an adlayer of (CH3)3CN on Si-terminated hexagonal MoSi2(10-11), 1.07 nm² cell by rev-vdW-DF2 (remark: not checked against measurements; the surface itself rearranges; a forced packing, past saturation; may be far too high, as forms that rebuild the surface were set aside) → mean formation energy per adsorbate (5.6 per nm², against CH4(g), NH3(g) and H2(g)) 3.87 eV